Calculations on a free-standing (-111) film of 5 cation layers cut from monoclinic (P21/c) HfO2 (with 3 HCl taken up on each face per 44 Å² cell) with one-shot HSE06 on r2SCAN+rVV10 orbitals and geometries (remark: not checked against measurements; sensitive to the arrangement of H) yield a shift in bulk-based ionization potential from the bare-slab value (averaged over both surfaces) of 1.42 eV.

With one-shot HSE06 on r2SCAN+rVV10 orbitals and geometries, we obtain for an M-phase (P21/c) Hf0.5Zr0.5O2 (011) film with 8 layers of metal ions and vacuum on both sides (Hf and Zr alternating plane by plane, 3 surface O swapped one-for-one for NH on each side of a cell of area 38 Å²) (remark: not checked against measurements; sensitive to the arrangement of H) a shift in bulk-based ionization potential from the bare-slab value (averaged over both surfaces) of -0.68 eV.